DFT results

compound & case & method & remark & result \\
\hline
H interstitial in an electrode/dielectric/electrode stack of amorphous HfO$_{2}$ between TiN(001) & 1.6 Å from the electrode's outer plane at interface 1, 8.6×10¹³ per cm² & r²SCAN & one site in one model & number of Bader electrons that the electrode gains from the defect -0.39; length of the H atom's shortest bond, to Ti 1.76 Å; Bader charge of the H atom -0.59 e \\
C_i in an Mo(110)/a-Al$_{2}$O$_{3}$/Mo(110) stack & 1.3 Å from the electrode's outer plane at interface 1, 8.9×10¹³ per cm² & r²SCAN & one site in one model & number of Bader electrons that the electrode gains from the defect -1.03; length of the C atom's shortest bond, to Al 2.03 Å; Bader charge of the C atom -2.03 e \\
F substituting for O in an orthorhombic Hf$_{0.5}$Zr$_{0.5}$O$_{2}$ stack between TiN(111) electrodes with 5.6 nm⁻² excess O & 2.0 Å from the electrode's outer plane at interface 1, at a site bonded to 2 Hf + 3 Ti, 6.3×10¹³ per cm² & r²SCAN & one site in one model; the defect moves or rebonds away from this site & number of Bader electrons that the electrode gains from the defect 0.37; length of the F atom's shortest bond, to Hf 2.13 Å; Bader charge of the F atom -0.85 e \\